Calculations on the (010) surface of AgInSe2 (Pna21) (17.1 Å film) with HSEsol yield a CBM depth below vacuum of 4.67 eV.
Calculations on the NiBaF6(11-20) surface (R-3m) (3.7 Å film) with DFT-PBEsol yield a CBM depth below vacuum of 6.72 eV.
Calculations on the CoBaF6(11-20) surface (R-3m) (10.9 Å film) with DFT-HSE06 (remark: doubtful: the cell isn't fully relaxed) yield a CBM depth below vacuum of 7.10 eV.
With HISS, we obtain for the In3Sc2N5(11-20) surface (R3m) (3.5 Å film) a CBM depth below vacuum of 2.65 eV.
With DFT-PBEsol, we obtain for the HgCdS2(11-20) surface (P3m1) (4.1 Å film) a CBM depth below vacuum of 4.01 eV.
Calculations on the ZnHgTe2(110) surface (I-42d) (8.9 Å film) with DFT-r2SCAN yield a CBM depth below vacuum of 3.83 eV.
Calculations on the ZnMg2O3(010) surface (Ama2) (7.9 Å film) with DFT-HSE06 yield a CBM depth below vacuum of 2.82 eV.
Calculations on the Cu2MgSiS2Se2(110) surface (Fmm2) (5.5 Å film) with DFT-r2SCAN yield a CBM depth below vacuum of 4.03 eV.
With rev-vdW-DF2, we obtain for a 2D sheet of PtSnS2Se2 (C2/m) (2 layers) a CBM depth below vacuum of 5.21 eV.
With HSEsol, we obtain for the (001) surface of KFeCl4 (P21/c) (9.7 Å film) a CBM depth below vacuum of 5.07 eV.
Calculations on the MnTlCl3(001) surface (Pnma) (21.7 Å film) with DFT-HSE06 yield a CBM depth below vacuum of 3.24 eV.
Calculations on the TiNa2TeO6(11-20) surface (R-3) (10.8 Å film) with N12 yield a CBM depth below vacuum of 4.48 eV.
Calculations on a 2D sheet of TiP2S6 (R3) (2 layers) with HSEsol yield a CBM depth below vacuum of 4.77 eV.
Calculations on a 2D sheet of TeAsI (P2_1/m) (1 layer) with HISS+SOC yield a CBM depth below vacuum of 4.31 eV.
With DFT-PBEsol, we obtain for the (101) surface of BaSr2Fe2O6 (I4/mmm) (3.8 Å film) (remark: not the ground state) a CBM depth below vacuum of 3.23 eV.
With DFT-r2SCAN, we obtain for the (010) surface of Mg2CdO3 (Cc) (15.1 Å film) a CBM depth below vacuum of 3.53 eV.